Simulation summary

crystal & method & remark & result & experiment \\
\hline
InSb(110) (F$\bar{4}$3m)/PbTiO$_3$(100) (P4mm) heterostructure & r²SCAN+rVV10 with HSE06 band edges & - & valence offset (film less substrate) 1.56 eV; conduction offset (film less substrate) -1.21 eV & - \\
RuAl(100) (Pm$\bar{3}$m)/AgInO$_2$(01$\bar{1}$2) (R$\bar{3}$m) interface & r²SCAN+rVV10 & - & shortest distance across 1.99 Å; interface dipole -0.22 eV & - \\
Pt(001)/Ta$_2$O$_5$(110) (B-type pentoxide type) stack & r²SCAN+rVV10 & this method failed a lab check: a work of adhesion's change between two substrates & work of separation 1.18 J/m²; work of adhesion (at most twice the metal's surface energy) 1.18 J/m²; contact angle 122 degrees & - \\
Ta$_2$C(0001) (P$\bar{3}$m1)/InSe(0001) (R3m) interface & r²SCAN+rVV10 & this method failed a lab check: work of separation & work of separation 1.91 J/m² & - \\
monolayer MoTeSe stacked on monolayer PbI$_2$ & r²SCAN+rVV10 & - & binding energy 11.79 meV/Å²; spacing 3.631 Å; interface dipole 0.081 eV & - \\
Er(10$\bar{1}$0) (P6$_3$/mmc)/GeS(100) (Pnma) interface & r²SCAN+rVV10 & this method failed a lab check: work of separation & work of separation 2.37 J/m² & - \\
Ti(10$\bar{1}$0) (P6$_3$/mmc) contact to Ga$_2$O$_3$(100) (C2/m) & r²SCAN+rVV10 with HSE06 band edges & this method failed a lab check: a barrier's change between two metals on one substrate & electron barrier 0.16 eV; hole barrier 4.00 eV & - \\
Ba$_3$P$_2$O$_8$(0001) (R$\bar{3}$m)/BaO(100) (Fm$\bar{3}$m) heterostructure & r²SCAN+rVV10 with HSE06 band edges & - & valence offset (film less substrate) -1.62 eV; conduction offset (film less substrate) 2.21 eV & - \\
TeO$_2$(101) (P4$_1$2$_1$2)/AlN(10$\bar{1}$0) (P6$_3$mc) interface & r²SCAN+rVV10 & - & work of separation 1.80 J/m²; shortest distance across 1.81 Å; interface dipole -0.80 eV & - \\
GaN covered by Sc$_{0.5}$Si$_{0.5}$O$_{1.27}$N$_{0.32}$ & dielectric-dependent PBE0 & a learned potential made the glass & calculated insulator gap 5.877 eV & - \\
Ta(110)/BaO-terminated BaZrO$_3$(001) (cubic perovskite type) stack & r²SCAN+rVV10 with HSE06 band edges & - & electron barrier 0.49 eV & - \\
Al0.875Ga0.125P/Al0.5Ga0.5As0.0625P0.9375 on GaP(001) & HSE06 with spin–orbit coupling & - & electron barrier from the first layer into the second 0.226 eV; hole barrier from the first layer into the second -0.280 eV; calculated first layer's gap 2.203 eV; calculated second layer's gap 2.148 eV & - \\
InGaAs (81.25% In)–In$_{0.4375}$Al$_{0.5625}$As$_{0.1875}$Sb$_{0.8125}$ heterointerface on a (001) InAs substrate & HSE06 with spin–orbit coupling & - & electron barrier from the first layer into the second 1.186 eV; hole barrier from the first layer into the second -0.355 eV; calculated first layer's gap 0.262 eV; calculated second layer's gap 1.094 eV & - \\
Ba(110)/LaScO$_3$(001) (orthorhombic perovskite type) stack & r²SCAN+rVV10 with HSE06 band edges & - & electron barrier 1.31 eV & - \\
Ag$_2$F(10$\bar{1}$0) (P$\bar{3}$m1) contact to Rb$_2$S(110) (Fm$\bar{3}$m) & r²SCAN+rVV10 with HSE06 band edges & this method failed a lab check: a barrier's change between two metals on one substrate & electron barrier 1.80 eV; hole barrier 1.16 eV & - \\
GaN covered by HfZnO$_3$ & r²SCAN with hybrid band edges & a learned potential made the glass; this method failed a lab check: barrier for electrons & electron barrier 1.017 eV & - \\
Fm-3m Co2FeSi(110) on Pm-3m SrTiO3(110) & r²SCAN+rVV10 with HSE06 band edges & this method failed a lab check: a barrier's change between two metals on one substrate & electron barrier 0.23 eV; hole barrier 3.11 eV & - \\
Fm-3m Co(100) on P21/c ZnAs2(100) & r²SCAN+rVV10 & this method failed a lab check: work of separation & work of separation 1.84 J/m² & - \\
MoS$_2$(0001) (P6$_3$/mmc)/SrSb$_2$O$_6$(11$\bar{2}$0) (P$\bar{3}$1m) interface & r²SCAN+rVV10 & - & work of separation 0.34 J/m²; shortest distance across 2.97 Å; interface dipole -0.24 eV & - \\
AlGaAs$_2$(001) (P$\bar{4}$m2) [zincblende (100)]/GaAs(100) (F$\bar{4}$3m) heterostructure, lattice match 2 & r²SCAN+rVV10 with HSE06 band edges & not checked against measurements & valence offset (film less substrate) -0.27 eV; conduction offset (film less substrate) 0.17 eV & the interface of GaAs with Al0.5Ga0.5As: valence band offset = 0.21 eV (in size, optical) \\
HfO$_2$/crystalline MoZrN$_2$ interface, with 7 O/nm² at the interface & r²SCAN with HSE06 band edges & a learned potential made the glass; doubtful & hole barrier 2.854 eV & - \\
ZrW$_2$(110) (Fd$\bar{3}$m)/GaP(110) (F$\bar{4}$3m) interface & r²SCAN+rVV10 & - & shortest distance across 2.37 Å; interface dipole -0.99 eV & - \\
Nb$_3$Pt(110) (Pm$\bar{3}$n) contact to Al$_2$O$_3$(01$\bar{1}$2) (R$\bar{3}$c) & r²SCAN+rVV10 with HSE06 band edges & this method failed a lab check: a barrier's change between two metals on one substrate & electron barrier 2.97 eV; hole barrier 5.23 eV & - \\
Ho on top of InGaAs$_2$(001) & r²SCAN with HSE06 band edges & this method failed a lab check: a barrier's change between two contacts on one III–V crystal; this method failed a lab check: a barrier's change between two nitrides or other such compounds on Si or Ge; 4f levels left out & electron barrier -0.49 eV; hole barrier 1.01 eV & - \\
crystalline Pd on amorphous Al2O3 with 7 O/nm² between them & DFT-r2SCAN & a learned potential made the glass; this method failed its lab check & effective work function 6.782 eV & - \\
monolayer SnSe on Al(110) & r²SCAN+rVV10 with HSE06 band edges & the sheet didn't stay whole; this method failed a lab check: a barrier's change between two contacts, against spectra & electron barrier 0.572 eV; hole barrier 0.973 eV & - \\
CuS$_2$(100) (Pa$\bar{3}$) contact to InP(100) (F$\bar{4}$3m) & r²SCAN+rVV10 with HSE06 band edges & this method failed a lab check: a barrier's change between two metals on one substrate & electron barrier 0.79 eV; hole barrier 0.59 eV & - \\
NbN on top of AlN(10$\bar{1}$0) & r²SCAN with HSE06 band edges & this method failed its lab check & electron barrier 2.75 eV; hole barrier 2.86 eV & - \\
Ga$_2$O$_3$(01$\bar{1}$2) (R$\bar{3}$c)/BaSb$_2$O$_6$(10$\bar{1}$1) (P$\bar{3}$1m) heterostructure & r²SCAN+rVV10 with HSE06 band edges & - & valence offset (film less substrate) 0.32 eV; conduction offset (film less substrate) 0.09 eV & - \\
P42/mnm IrO2(100) on P63/mmc MoTe2(0001) & r²SCAN+rVV10 & - & shortest distance across 2.66 Å; interface dipole 1.57 eV & - \\
Ru(0001)/K-terminated KMgF$_3$(001) (cubic perovskite type) stack & r²SCAN+rVV10 & this method failed a lab check: a work of adhesion's change between two substrates & work of separation 0.34 J/m²; work of adhesion (at most twice the metal's surface energy) 0.34 J/m²; contact angle 154 degrees & - \\
NbIr on top of 3C-SiC(001) & DFT-r2SCAN & - & interface energy 1.84 J/m² & - \\